Simulation summary

| formula | space group | theory | result |
|---|---|---|---|
| monoclinic Mg-Zn-Al compound MgZn11Al | C2/m | r²SCAN | elastic constant (C11) 102 GPa; elastic constant (C12) 64.2 GPa; elastic constant (C13) 66.8 GPa; elastic constant (C22) 128 GPa; elastic constant (C23) 67.6 GPa; elastic constant (C33) 124 GPa |
| rhombohedral yttrium silver telluride (YAg3Te3) | R-3 | r2SCAN+rVV10 shifted to the HSE06 gap | refractive index at 589 nm (across c) 3.68; refractive index at 589 nm (along c) 4.15 |
| hexagonal InHf4N2S | P-6m2 | r²SCAN | colour CIELAB (L*) 78; colour CIELAB (a*) 0.00; colour CIELAB (b*) 2; colour CIELAB (C*) 2 |
| tetragonal gadolinium iridium silicide (GdIr2Si2) | P4/nmm | r²SCAN | electrons per atom (filled shells, Si 3p) 2.7; band centre from the Fermi level (filled shells, Si 3p) -4.26 eV |
| tetragonal Zr-Ni-Pt compound Zr4NiPt | I422 | r²SCAN | volume 19.4 Å³ per atom |
| trigonal ZrTiSbAs | P-3m1 | r²SCAN | states at the Fermi level per eV per atom of its element (Zr 4d) 0.60; states at the Fermi level per eV per atom of its element (Ti 3d) 0.69; states at the Fermi level per eV per atom of its element (Sb 5s) 0.005; states at the Fermi level per eV per atom of its element (Sb 5p) 0.048; states at the Fermi level per eV per atom of its element (As 4s) 0.001; states at the Fermi level per eV per atom of its element (As 4p) 0.027 |
| monoclinic Rb4GeSiSe6 | Cm | r2SCAN+rVV10 | hole mass (along b) 1.6 m_e; hole mass (at 2° from the normal to the ab plane) 2.0 m_e; hole mass (at 2° from a) 4.4 m_e |
| orthorhombic calcium aluminum silicide (Ca2AlSi3) | Imm2 | r²SCAN | mean Bader basin volume (Ca) 14.1 Å³; mean Bader basin volume (Al) 14.1 Å³; mean Bader basin volume (Si) 27.9 Å³ |
| cubic Cr-Rh compound CrRh7 | Fm-3m | r²SCAN | unscreened plasma energy of free electrons 8.28 eV; lowest plasmon 9.19 eV; plasmonic quality −ε1/ε2 at 633 nm 1.1; sunlight absorbed by an opaque piece 19 %; daylight through a 10 nm film 13 %; mean interband ε2 from 800 to 2500 nm 67 |
| AlVO4 | Pnc2 | r²SCAN | field gradient Vzz (Al) -0.49 ×10²¹ V/m²; field gradient's asymmetry (Al) 0.64; quadrupole coupling size (Al) 1.74 MHz; highest NQR line (Al) 0.488 MHz; field gradient Vzz (V) 6.82 ×10²¹ V/m²; field gradient's asymmetry (V) 0.76 |
| monoclinic Y-Au-Zn compound Y2Au4Zn | C2/m | r²SCAN | resistivity times mean free path along worst axis 29.6 ×10⁻¹⁶ Ω m² |
| rhombohedral magnesium hexafluorogermanate (MgGeF6) | R-3 | r²SCAN | mean Bader basin volume (Mg) 4.5 Å³; mean Bader basin volume (Ge) 5.3 Å³; mean Bader basin volume (F) 14.2 Å³ |
| triclinic yttrium ruthenium iodide (Y6RuI10) | P-1 | HSE | theoretical band gap 0.68 eV |
| monoclinic lanthanum platinum telluride (LaPtTe) | C2/m | r2SCAN+rVV10 | colour CIELAB (L*) 71; colour CIELAB (a*) -1; colour CIELAB (b*) 1; colour CIELAB (C*) 1 |
| Nb4Ni5Sn5 | I-4 | r2SCAN shifted to the HSE06 gap | refractive index at 589 nm (across c) 4.96; refractive index at 589 nm (along c) 4.06 |
| triclinic C5H16CrN2O4 | P-1 | r2SCAN+rVV10 | hole mass (at 24° from a) 15 m_e; hole mass (at 21° from [1−10]) 20 m_e; hole mass (at 19° from the normal to the ab plane) 31 m_e |